Crystal  Space group  System  Method  Remark  Result
a single Zn adatom at a close-packed step of Ta(110)  -  -  transition-state theory on RPBE with PBEsol's prefactor  the same calculation in r2SCAN+rVV10 missed its lab check on barriers  adatom jump rate per path on the terrace at 25 °C 4.7e+09 s⁻¹; adatom jump rate per path on the terrace at 100 °C 1.4e+10 s⁻¹; adatom jump rate per path on the terrace at 250 °C 5.3e+10 s⁻¹
alpha-quartz O2Si  P3221  Na–Ga defect pair (Na_{i}–Ga_{Si}), lowest formation energy configuration for each q  hybrid DFT (HSE06)  the supercell may bias an open shell's anisotropy; not checked against measurements  lowest principal elastic dipole moment at charge +1 and EF = Ev (positive sign: defect expands the lattice) -2.2 eV; median eigenvalue of Pij for q = +1 and EF = Ev (positive = lattice expansion) 4.2 eV; highest principal component of the elastic dipole tensor, P_max (charge state +1, Fermi level at the valence band maximum, positive for expansion of the host) 10.3 eV
lone osmium adatom on the graphene surface  -  -  DFT-PBEsol  the same calculation in r2SCAN+rVV10 missed its lab check on barriers  lowest hopping diffusion barrier 0.653 eV
RuCp2 adsorbed on bare WC(0001), ending in W  -  coverage 1.14 per nm², intact  r2SCAN+rVV10  partly dissociated, with a bond stretched by over 18%  shortest Ru_ads–W_surf bond distance 2.54 Å; shortest C_ads–W_surf bond distance 2.16 Å; largest Ru-C bond length change, adsorbed minus free molecule 2.350 Å; largest change in C-C bond length on adsorption 0.146 Å; largest C-H bond length change, adsorbed minus free molecule 0.022 Å
monoclinic HfO2  P21/c  Cu–In defect pair (Cu_{i}–In_{Hf}), lowest formation energy configuration for each q  hybrid DFT (HSE06)  the supercell may bias an open shell's anisotropy; not checked against measurements  ΔEf (q = +1, EF = E_VBM) at a hydrostatic volume change ΔV/V0 = -1.5% 165 meV; ΔEf (q = +1, EF = E_VBM) at a hydrostatic volume change ΔV/V0 = +1.5% -176 meV; E_form(ε_biax = -2%) − E_form(ε_biax = 0), (001) plane, q = +1, EF = EV 302 meV; E_form(ε_biax = +2%) − E_form(ε_biax = 0), (001) plane, q = +1, EF = EV -318 meV; strain-induced shift in formation energy for charge state q = +1 with EF at the valence band maximum, uniaxial stress along [100], ε = -1% 68 meV; strain-induced shift in formation energy for charge state q = +1 with EF at the valence band maximum, uniaxial stress along [100], ε = +1% -72 meV
diamond cubic Si  -  Sn–Pt defect pair (Sn_{Si}–Pt_{Si}), charge +1, spin 1/2, about Cs symmetry, nucleus: Si with 3 Si at 2.33 to 2.36 Å and 1 Sn at 2.55 Å, 6.22 Å from the atom with the most spin  hybrid DFT (HSE06)  the isotropic part lacks core polarization  Fermi-contact hyperfine coupling a for silicon-29 -10.5 MHz; anisotropic ²⁹Si hyperfine constant b (A∥ = a + 2b) -4.58 MHz
RuSi  Pm-3m  stretched equally in all directions within (110), thickness unconstrained  DFT (r2SCAN)  run without spin, though a magnetic state lies lower at the highest stress  out-of-plane strain at 0.8% biaxial strain -0.8 %; out-of-plane strain at 2% biaxial strain -1.8 %; out-of-plane strain at 4% biaxial strain -3.4 %
amorphous indium gallium zinc oxide with an atomic ratio of In:Ga:Zn = 1:4:1  -  O atom (neighbours Ga at 1.82 Å (which has 4 O), Zn at 2.00 Å (4 O), In at 2.12 Å (6 O)), pristine structure from quench run 6, 1 eV line broadening, absolute energy scale set by the measured peak of ZnO  r2SCAN with half a core hole  such values missed their lab check; a learned potential made the glass  X-ray absorption onset E_onset at the O K edge (0.25 Mb criterion) 531.46 eV; O K-edge XAS centroid (528–548 eV) 538.89 eV; oxygen K-edge absorption peak energy (1st of 5 peaks) 534.4 eV; energy of the 2nd of 5 maxima in the oxygen K-edge X-ray absorption spectrum 538.1 eV; hν at O K-edge XAS peak 3 of 5 540.2 eV; O K-edge NEXAFS peak position (4th of 5) 542.7 eV
first-order saddle point on the gas-phase protolysis pathway from SiF4 + HBr to SiBrF3 + HF  -  singlet-state reaction  ωB97X-D3(BJ)  -  r(Si–F) for the bond being broken 1.81 Å; Mayer bond order for the Si-F bond being cleaved 0.69; r(H–Br) for the bond being broken 1.69 Å; Mayer bond order for the H-Br bond being cleaved 0.49; length of the developing silicon–bromine bond 2.50 Å; MBO(Si···Br) for the bond being formed 0.71
Pt2Si  I4/mmm  free-standing 1.89 nm thick (001) film, 13 atomic layers, both faces Si-terminated  DFT (r2SCAN)  not checked against measurements  energy ΔE above the bulk crystal at T = 0 K with diamond-phase Si as the reservoir for atoms in excess of stoichiometry 0.113 eV atom⁻¹; E_excess/A_nominal at 0 K (surplus atoms vs. diamond Si) 1.10 J m-2
bare AlN(10-10)  -  O atom (in C6O5W; bonded to C, and to Al of the surface; O-C 1.21 Å, O-surface Al 1.94 Å) of reacted W(CO)6 (split into C6O5W (on Al and N) and O (on Al)), coverage 1.08 per nm²  r2SCAN ΔSCF on r2SCAN+rVV10 geometries  its lab check passed, but had no case like this; other products may be lower  EB(O 1s) (adsorbate-free surface E_vac = 0, calibrated to one experimental line) 537.97 eV
hydroxylated α-Al2O3(0001) surface with 15.3 bridging OH groups per nm²  -  band of the Ti-O stretch of O bonded to two Al and Ti (mixed with the Al-O stretch of O bonded to two Al and Ti; one mode per cell) at the reacting site after the step O-SiMe3* + TiCl4 → O-TiCl3* + SiMe3Cl (earlier: SiMe3(NMe2) binds at O-H and loses NMe2 as HNMe2), cell area 1.4 nm²  r2SCAN+rVV10  such values missed their lab check in r2SCAN+rVV10; the product may have lower forms  band position (harmonic approximation) 774 1/cm; harmonic freq. (deuterated, H → D) 784 1/cm